Calculated properties

## Al [P6/mmm]
MS2 results
near-Fermi-level density of states (DOS, window half-width ≈ 0.2 eV): 0.439 states/eV per atom
average band velocity magnitude at EF: 13.53 10⁵ m/s

## W3IrPt2 [P4/mmm]
hybrid DFT (HSE06) results
remark: doubtful: the average over energy may be far from the value at the Fermi level itself, and can even change the other way
near-Fermi-level density of states (DOS, window half-width ≈ 0.2 eV): 0.485 states/eV per atom